Computed values

crystal	symmetry	system	functional	remark	result	measured
Hf$_{2}$TaNbGe$_{2}$(100) surface	Immm	5.7 Å thick	HSE03	doubtful: it includes the strain energy of another functional's geometry	surface energy γ 2.50 J/m2	-
MgRh$_{2}$	Fd$\bar{3}$m	substitutional Ir on the Rh site, 1 of 16 replaced	r2SCAN	-	substitution energy 0.05 eV	-
Y2Pd6In	P-3m1	-	PBEsol	-	density 9.376 g cm⁻³; average nearest-neighbour interatomic distance 2.663 angstrom; cell length a 5.654 angstrom; c 5.956 angstrom; average distance from Y to its 15 nearest neighbors 3.209 angstrom	-
IrNiGe$_{2}$Si$_{2}$	R$\bar{3}$m	substitutional As on the Ge site, 1 of 8 replaced	BLYP	-	density of states within about 0.4 eV of the Fermi energy 0.314 states/eV per atom	-
Sr$_{8}$AuP$_{5}$	I$\bar{4}$	substitutional Se on the P site (site 2 of 2), 1 of 10 replaced	r2SCAN	-	cell length a 9.328 angstrom; c 9.332 angstrom; avg. dopant–NN distance (8 neighbors) 3.285 angstrom; relative change in volume per atom 0.470 %	-
Ag$_{2}$SiS$_{3}$	P2$_{1}$/c	substitutional Pt on the Ag site (4-fold site), 12.5% Pt-doped	AM05	-	total spin magnetic moment of the cell 1.001 μ_B; maximum site-projected spin moment 0.393 μ_B	-
Ti$_{4}$FeNi(100) surface	Cmmm	8.4 Å thick	r2SCAN-L	doubtful: it includes the strain energy of another functional's geometry	surface energy γ 1.95 J/m2	-
Ti$_{4}$MnBi$_{2}$(100) surface	I4/mcm	10.4 Å thick	rMS-RPBEl	doubtful: it includes the strain energy of another functional's geometry	surface energy γ 1.34 J/m2	-
Mg$_{3}$La$_{4}$Sc	-	slab model of the (110) surface, about 11 Å thick, with yttrium in place of the outermost lanthanum	HSE06	-	work function Φ 3.22 eV	-
Cs2Rb2Na4Se3S	I4mm	-	HSE06	-	energy of mixing ΔE$_{mix}$ (reference states: CsRbNa$_{2}$S$_{2}$ and CsRbNa$_{2}$Se$_{2}$, both in space group P4mm) 3.509 meV per atom	-
Cs$_{2}$KCrBr$_{6}$(110) surface	Fm$\bar{3}$m	11.8 Å thick	HSE12	-	magnetic moment 0.30 μ_B/atom	-
Mn$_{3}$Sn$_{2}$	-	slab model of the (10$\bar{1}$1) surface, about 9 Å thick, with gallium in place of the outermost tin	HSE06	doubtful: the result may owe much to the strain of another method's geometry	magnetic moment 2.12 μ_B/atom	-
In$_{2}$Te$_{3}$(0001) surface	R$\bar{3}$c	6.7 Å thick	HSE06	-	calculated electronic band gap 0.81 eV	bulk In2Te3 (α, cubic, F-43m): band gap = 1.02 eV
Co$_{8}$Cu(001) surface	I4/mmm	7.0 Å thick	BEEF-vdW	-	density of states within about 0.2 eV of the Fermi energy 1.151 states/eV per atom; near-E$_{F}$ spin polarization -74.56 %; maximum site-projected spin moment 1.830 μ_B	-
PtPd$_{6}$Au	P4/mmm	substitutional Cu on the Pt site, 1 of 4 replaced	r2SCAN	-	substitution energy -0.21 eV	-
LaTaN$_{2}$O	Pmc2$_{1}$	neutral N vacancy defect (4-fold site), relative to the pure elements, supercell of 40 atoms	HSE06	doubtful: it includes the strain energy of another functional's geometry	defect formation energy 3.16 eV	-
Fr$_{2}$WOCl$_{5}$(100) surface	I4mm	3.6 Å thick	r2SCAN+rVV10	-	surface energy γ 0.20 J/m2	-
YZr4N4	I4/m	(001) surface, 4.5 Å film	HSE06	-	density of states within about 0.2 eV of the Fermi energy 0.330 states/eV per atom	-
Co$_{4}$Ga$_{3}$Al	P4/mmm	-	PBEsol	-	elastic modulus C$_{33}$ 270.3 GPa; elastic modulus C$_{44}$ 130.2 GPa; polycrystalline Poisson's ratio ν (Hill average) 0.307; speed of sound (longitudinal, polycrystalline) 6.080 km s⁻¹; polycrystalline shear wave velocity 3.209 km s⁻¹; elastic-constant Debye temperature T$_{D}$ 474.6 K	-
Sc$_{3}$SiSe$_{2}$(100) surface	Immm	7.6 Å thick	LDA	doubtful: it includes the strain energy of another functional's geometry	surface energy γ 1.36 J/m2	-
Pb4SnSTe4	C2/m	neutral Te vacancy (next to 3 Pb and 3 Sn), 30-atom cell, from the pure elements	PBEsol	-	defect formation energy 2.06 eV	-
Nb$_{2}$SSe$_{3}$	P$\bar{6}$m2	neutral Se vacancy defect (site 1 of 3), 36-atom supercell	r2SCAN+D3(BJ)	-	density of states within about 0.4 eV of the Fermi energy 0.690 states/eV per atom	-
Li$_{2}$HfF$_{6}$	P$\bar{3}$1m	neutral F vacancy defect, relative to the pure elements, supercell of 27 atoms	PBEsol	-	defect formation energy 6.76 eV	-
ScHf2N3	P-3m1	(10-10) surface, 13.7 Å film	PBEsol	-	surface energy γ 3.30 J/m2	-